{"formula": "an O vacancy with added F near the interface of amorphous Al2O3 on amorphous InGaZnO4", "case": "1.5 Å into the amorphous InGaZnO4 from interface 1", "xc": "HISS", "remark": "one site in one model; shallow levels aren't counted", "stable charge across the gap of amorphous InGaZnO4 [e]": 1}
{"formula": "interstitial H near the interface of amorphous SiO2 on amorphous InGaZnO4 (model 2)", "case": "5.0 Å into the amorphous InGaZnO4 from interface 1, bonded to 1 O at charge +1, bonded to 2 In at charge -1", "xc": "DFT-HSE06", "remark": "one site in one model; shallow levels aren't counted", "stable charge across the gap of amorphous InGaZnO4 [e]": 1}